DFT results

| Crystal | Space group | System | measured | Method | Result |
|---|---|---|---|---|---|
| TiSi2O6 | C222 | - | - | DFT (PBEsol) | mass density 2.344 g/cm3; ⟨dNN⟩ 1.643 Å; lattice constant a 5.155 Å; unit-cell edge length b 9.433 Å; cell parameter along the c axis 5.827 Å; ⟨d⟩ from the Ti site to its 4 NNs 1.801 Å |
| IrMo | R-3m | - | - | DFT (PBE) | mass density 15.89 g/cm3; ⟨dNN⟩ 2.760 Å; lattice constant a 2.760 Å; cell parameter along the c axis 13.70 Å; ⟨d⟩ from the Ir site to its 12 NNs 2.772 Å |
| InB2N3 | P-6m2 | - | - | rev-vdW-DF2 | mass density 3.881 g/cm3; ⟨dNN⟩ 1.770 Å; lattice constant a 3.067 Å; cell parameter along the c axis 18.75 Å; ⟨d⟩ from the In site to its 3 NNs 1.770 Å |
| Hg2Mg2S3Se | P3m1 | - | - | DFT (PBEsol) | mass density 5.220 g/cm3; ⟨dNN⟩ 2.510 Å; lattice constant a 4.145 Å; cell parameter along the c axis 13.37 Å; ⟨d⟩ from the Hg site to its 4 NNs 2.570 Å |
| Cu2MgO3 | Imm2 | - | - | DFT (PBE) | mass density 4.650 g/cm3; ⟨dNN⟩ 1.971 Å; lattice constant a 3.345 Å; unit-cell edge length b 9.954 Å; cell parameter along the c axis 4.276 Å; ⟨d⟩ from the Cu site to its 4 NNs 1.976 Å |
| AlCu2Pt | R-3m | - | - | DFT (PBEsol) | mass density 10.93 g/cm3; ⟨dNN⟩ 2.569 Å; lattice constant a 2.721 Å; cell parameter along the c axis 24.81 Å; ⟨d⟩ from the Pt site to its 12 NNs 2.687 Å |
| TaSbSe5 | Cmmm | under 20 GPa | - | DFT (PBE) | mass density 6.701 g/cm3; ⟨dNN⟩ 2.433 Å; ⟨d⟩ from the Se site to its 2 NNs 2.468 Å |
| thiospinel Co2ZnS4 | - | biaxially strained by -1.2% in the (110) plane | - | DFT (PBEsol) | mass density 4.922 g/cm3; ⟨dNN⟩ 2.229 Å; minimum first-shell coordination distance d_min of S 2.215 Å; maximum first-shell S–neighbour separation r_max 2.304 Å; strain component in the direction normal to (110) 0.985 % |
| NbMoS4 | P-6m2 | - | - | rVV10 | mass density 4.550 g/cm3; ⟨dNN⟩ 2.470 Å; lattice constant a 3.295 Å; cell parameter along the c axis 12.31 Å; ⟨d⟩ from the Mo site to its 6 NNs 2.453 Å |
| Hf2NbGeO8 | C2/m | - | - | DFT (PBEsol) | mass density 8.787 g/cm3; ⟨dNN⟩ 2.110 Å; lattice constant a 11.67 Å; unit-cell edge length b 3.518 Å; cell parameter along the c axis 6.074 Å; conventional unit-cell parameter β 99.58 ° |
| Be | P63/mmc | - | density 1850 kg/m³, or 1.85 g/cm³ (at STP), a = 2.29, c = 3.58 Å (hexagonal) | DFT (PBEsol) | mass density 1.904 g/cm3; ⟨dNN⟩ 2.204 Å; lattice constant a 2.261 Å; cell parameter along the c axis 3.551 Å; ⟨d⟩ from the Be site to its 12 NNs 2.232 Å |
| Ga3Ta | I4/mmm | - | a = 3.796, c = 8.704 Å (D022) | DFT (PBE) | mass density 10.03 g/cm3; ⟨dNN⟩ 2.715 Å; lattice constant a 3.840 Å; cell parameter along the c axis 8.765 Å; ⟨d⟩ from the Ga site to its 12 NNs 2.847 Å |
| W3Co | Fm-3m | - | - | DFT (LDA) | mass density 17.93 g/cm3; ⟨dNN⟩ 2.638 Å; lattice constant a 6.093 Å; ⟨d⟩ from the Co site to its 8 NNs 2.638 Å |
| GeBiSbS4 | R3m | - | - | rev-vdW-DF2 | mass density 5.526 g/cm3; ⟨dNN⟩ 2.580 Å; lattice constant a 3.532 Å; cell parameter along the c axis 44.36 Å; average distance from the S site to its first coordination shell 2.912 Å |
| SnMg2SiO6 | R3 | - | - | DFT (r2SCAN) | mass density 4.870 g/cm3; ⟨dNN⟩ 1.878 Å; lattice constant a 5.029 Å; cell parameter along the c axis 13.61 Å; ⟨d⟩ from the Sn site to its 6 NNs 2.066 Å |
| BiFeSc2O6 | R3 | - | - | DFT (PBEsol) | mass density 6.145 g/cm3; ⟨dNN⟩ 2.055 Å; lattice constant a 5.421 Å; cell parameter along the c axis 14.35 Å; ⟨d⟩ from the Fe site to its 6 NNs 2.072 Å |